Computed values

Q: What does r2SCAN meta-GGA give for orthorhombic intermetallic MnCo2Pt5 (Fmm2)?
A: The V/N is 14 Å³ per atom.

Task: estimate the vdW-DF3-opt2 result for an orthorhombic ordered AlP0.4Sb0.6(1 0 0) slab (Imm2) (slab thickness = 8.3 Å) (remark: doubtful: it includes the strain energy of another functional's geometry).
Answer: surface formation energy 0.8 J m⁻²

Task: estimate the HSE06 hybrid DFT result for Y substituting for Sr (site 1 of 2) in Sr2Bi2O7 (Imma) (1 in 8).
Answer: computed largest spacing between adjacent energy levels near the Fermi level 1.500 eV and computed highest occupied to lowest unoccupied eigenvalue gap 0.000 eV

Task: estimate the PBEsol+DMFT result for cubic manganese copper telluride MnCu3Te4 (P-43m).
Answer: largest persistent d-electron local moment in the paramagnet 3.511 Bohr magnetons and largest unscreened (instantaneous) d-shell local moment 3.698 Bohr magnetons

Task: estimate the HSE06 hybrid DFT result for a monoclinic intermetallic Mg7In2Ga2(1 0 0) slab (C2/m) (slab thickness = 3.4 Å).
Answer: work function φ 3.5 eV

Q: What does WC give for a tetragonal tantalum niobium germanide TaNb2Ge2(1 0 0) slab (P4/mbm) (slab thickness = 3.4 Å) (remark: doubtful: it includes the strain energy of another functional's geometry)?
A: The surface formation energy is 2.5 J m⁻².

Q: What does HSE06 hybrid DFT give for Se substituting for S in tetragonal zirconium palladium sulfide Zr2PdS4 (I41/amd) (1-in-16 replacement) (remark: doubtful: it includes the strain energy of another functional's geometry)?
A: The energy of substitution is 0.4 eV.

Q: What does DFT (PBEsol) give for a neutral As-on-Al antisite in In5AlAs6 (P-1) (48-atom cell, from the pure elements)?
A: The defect formation energy is 0.7 eV.

Task: estimate the HSE06 hybrid DFT result for the (110) surface of CoPtNi3 (I4mm) (3.6 Å film).
Answer: density of states N(E) averaged over approximately E_F ± 0.2 eV 0.264 states/eV per atom, spin polarisation of the electronic states near the Fermi level -21.33 % and maximum site-projected spin moment 2.226 Bohr magnetons

Task: estimate the r²SCAN+SOC result for Sc substituting for Ga in V2GaC MAX phase (1-in-8 replacement).
Answer: density of states N(E) averaged over approximately E_F ± 0.4 eV 0.592 states/eV per atom

Q: What does DFT (PBEsol) give for tetragonal intermetallic TiMn2Pt (P4/mmm)?
A: The density of states N(E) averaged over approximately E_F ± 0.4 eV is 1.187 states/eV per atom and the maximum site-projected spin moment is 2.356 Bohr magnetons.

Task: estimate the MACE-MPA-0 (machine-learned potential) result for a neutral O interstitial defect in tetragonal barium platinum tin germanide BaPtSnGe2 (I4mm) (25-atom supercell, referenced to the pure elements).
Answer: defect formation energy -2.6 eV

Q: What does DFT (PBEsol) give for a hexagonal Ta4SnC2As(11-20) slab (P-6m2) (slab thickness = 4.9 Å)?
A: The surface formation energy is 2.4 J m⁻².

Q: What does optB88-vdW give for InAl2PAs2 (C2/m)?
A: The density of states N(E) averaged over approximately E_F ± 0.4 eV is 0.367 states/eV per atom.

Task: estimate the DFT (PBEsol) result for Y6FeSn2 (P-62m).
Answer: formation energy per atom -0.4 eV/atom

Task: estimate the rev-vdW-DF2 result for Pb substituting for In (next to 3 Pd, 2 Pt and 6 Ti) in Ti2PtPdIn2 (P-6m2) (1 in 12).
Answer: density of states N(E) averaged over approximately E_F ± 0.4 eV 0.781 states/eV per atom

Q: What does DFT (PBEsol) give for I substituting for Se (site 1 of 3) in Cd4Hg2S3Se3 (Pmm2) (1 in 6)?
A: The computed highest occupied to lowest unoccupied eigenvalue gap is 0.000 eV.

Task: estimate the TASK result for a rhombohedral Mg2Cd3SeTe4(11-20) slab (R3m) (slab thickness = 9.0 Å).
Answer: E_vac − E_VBM 5.9 eV

Task: estimate the TM result for a tetragonal magnesium difluoride(0 0 1) slab (slab thickness = 13.8 Å) (remark: doubtful: it includes the strain energy of another functional's geometry).
Answer: surface formation energy 1.2 J m⁻²

Q: What does r2SCAN meta-GGA give for a tetragonal intermetallic Rh2Pt(1 0 1) slab (I4/mmm) (slab thickness = 10.5 Å)?
A: The surface formation energy is 2.3 J m⁻².

Task: estimate the r²SCAN+SOC result for hexagonal tungsten titanium molybdenum telluride WTiMo2Te8 (P-6m2).
Answer: density of states N(E) averaged over approximately E_F ± 0.4 eV 0.236 states/eV per atom

Task: estimate the SevenNet-0 (machine-learned potential) result for a monoclinic PtPdTe2Se2(0 1 0) slab (Pc) (slab thickness = 19.6 Å).
Answer: surface formation energy 0.1 J m⁻²

Q: What does r2SCAN meta-GGA give for orthorhombic Cu2HgSiSe2Te2 (Aem2)?
A: The median photon energy of the optical transitions is 3.379 eV.

Task: estimate the r²SCAN+rVV10 result for HfGa2-type TiAl2.
Answer: density of states N(E) averaged over approximately E_F ± 0.4 eV 0.415 states/eV per atom